Task: estimate the PBE result for hexagonal Ta6BSi2 in P-62m, #189.
Answer: enthalpy of formation -0.44 eV per atom

Task: estimate the rev-vdW-DF2 result for tetragonal PbGeZn2O4 in P4mm, #99 (2/2 SL).
Answer: enthalpy of formation -1.14 eV per atom

Q: What does SCAN give for orthorhombic PbSnSTe in Pmm2, #25 (remark: doubtful: it includes the strain energy of another functional's geometry)?
A: The enthalpy of formation is -0.34 eV per atom.

Task: estimate the PBEsol result for rhombohedral RbYF4 in R-3m, #166.
Answer: enthalpy of formation -3.71 eV per atom

Task: estimate the PBE result for hexagonal CoPd in P-6m2, #187.
Answer: enthalpy of formation 0.10 eV per atom

Q: What does PBE give for Nb2TiVSi4 in Pmm2 (remark: doubtful: it includes the strain energy of another functional's geometry)?
A: The enthalpy of formation is -0.36 eV per atom.

Q: What does PBEsol give for LaScNb2O8 in Cm?
A: The enthalpy of formation is -3.09 eV per atom.

Task: estimate the AM05 result for tetragonal Rb2SnCdI6 in P4/m, #83 (remark: doubtful: it includes the strain energy of another functional's geometry).
Answer: enthalpy of formation -0.97 eV per atom

Task: estimate the PET-MAD-S 1.6 (machine-learned potential) result for rhombohedral YInN2 in R-3m, #166.
Answer: enthalpy of formation -1.00 eV per atom

Task: estimate the MACE-MPA-0 (machine-learned potential) result for Ag2TaNbO6 in R-3 (1 + 1 superlattice).
Answer: enthalpy of formation -2.04 eV per atom

Task: estimate the rSCAN result for TaWN2 in P-6m2 (remark: doubtful: it includes the strain energy of another functional's geometry).
Answer: enthalpy of formation -0.76 eV per atom

Q: What does PBEsol give for orthorhombic InGa2N3 in Imm2, #44?
A: The enthalpy of formation is -0.39 eV per atom.